| Compound | Space group | System | Functional | Remark | Result |
|---|---|---|---|---|---|
| Cu6InGa | P-6m2, no. 187 | neutral vacancy on the Cu sublattice (site 2 of 2), 24 atoms/cell | r2SCAN+SOC | - | mean density of states in a window of roughly ±0.4 eV centred on E_F 0.313 states/eV per atom |
| MnCo3PtNi3 | Pmm2, no. 25 | substitutional Al on the Co site (next to 4 Co, 2 Mn, 4 Ni and 2 Pt), substitution level 1/12 | vdW-DF2 | - | mean density of states in a window of roughly ±0.4 eV centred on E_F 1.371 states/eV per atom; spin polarization around the Fermi energy -15.11 %; total spin moment per cell 32.59 μB; max. atomic spin moment m_s 2.702 μB |
| Ti5MnRh6 | P2/m, no. 10 | - | HISS | - | mean density of states in a window of roughly ±0.4 eV centred on E_F 0.432 states/eV per atom; spin polarization around the Fermi energy -0.78 %; max. atomic spin moment m_s 4.442 μB |
| CoPd | P3m1 | Li substituting for Pd (site 3 of 6), 5.56% Li | DFT (PBEsol) | - | mean density of states in a window of roughly ±0.4 eV centred on E_F 1.009 states/eV per atom; spin polarization around the Fermi energy -51.77 %; total spin moment per cell 36.5 μB; max. atomic spin moment m_s 1.860 μB |
| Y3Pd2Sn3 | P31m, no. 157 | - | hybrid DFT (HSE06) | - | mean density of states in a window of roughly ±0.4 eV centred on E_F 0.399 states/eV per atom |
| Sr2TiPd3As4 | P-4m2 | neutral Sr-on-Ti antisite, 40-atom cell | r2SCAN+rVV10 | - | mean density of states in a window of roughly ±0.4 eV centred on E_F 0.317 states/eV per atom |
| UV2O6 | P-31m, no. 162 | neutral vacancy on the vanadium sublattice, 27 atoms/cell | DFT (r2SCAN) | doubtful | mean density of states in a window of roughly ±0.4 eV centred on E_F 0.512 states/eV per atom; spin polarization around the Fermi energy 96.43 % |
| CaZrIr4Si4 | P4/mmm, no. 123 | substitutional Bi on the Si site (site 2 of 2), substitution level 1/16 | rev-vdW-DF2 | - | mean density of states in a window of roughly ±0.4 eV centred on E_F 0.318 states/eV per atom |
| Cu3Au-type VIr3 | - | substitutional Hf on the vanadium site, substitution level 1/8 | DFT (PBEsol) | - | mean density of states in a window of roughly ±0.4 eV centred on E_F 0.610 states/eV per atom |
| HfVAl2 | P4/mmm, no. 123 | neutral vacancy on the vanadium sublattice, 32 atoms/cell | vdW-DF-C09 | - | mean density of states in a window of roughly ±0.4 eV centred on E_F 0.789 states/eV per atom |
| CaPt4Ag | F-43m, no. 216 | neutral H interstitial defect, 24 atoms/cell | hybrid DFT (HSE06) | - | mean density of states in a window of roughly ±0.4 eV centred on E_F 0.429 states/eV per atom |
| HfTi4C2N3 | R3m | - | hybrid DFT (HSE06) | - | mean density of states in a window of roughly ±0.4 eV centred on E_F 0.260 states/eV per atom |
| MgScNi | P4/mmm, no. 123 | neutral O interstitial defect, 24 atoms/cell | r2SCAN-L | - | mean density of states in a window of roughly ±0.4 eV centred on E_F 0.604 states/eV per atom |
| Ti3Ir2Sn3 | P-62m, no. 189 | substitutional Sc on the Ti site, substitution level 1/9 | hybrid DFT (HSE06) | - | mean density of states in a window of roughly ±0.4 eV centred on E_F 0.520 states/eV per atom |
| WPO5 | C2/c, no. 15 | - | mBEEF | - | mean density of states in a window of roughly ±0.4 eV centred on E_F 0.409 states/eV per atom |
| CsPrZnTe3 | Cmcm, no. 63 | substitutional S on the Te site (6-fold site), 16.7% S-doped | PBEsol+SOC | - | mean density of states in a window of roughly ±0.4 eV centred on E_F 0.920 states/eV per atom; total spin moment per cell 3.949 μB; max. atomic spin moment m_s 1.924 μB; maximum absolute site-resolved orbital moment m_orb 1.513 μB |